Calculated properties

Ru(EtCp)2 adsorbed on a free monolayer of MoS2, coverage 0.72 per nm², intact
functional: r2SCAN+rVV10
shortest non-bonded adsorbate H to surface S distance: 2.79 angstrom
largest change in ruthenium-carbon bond length on adsorption: -0.011 angstrom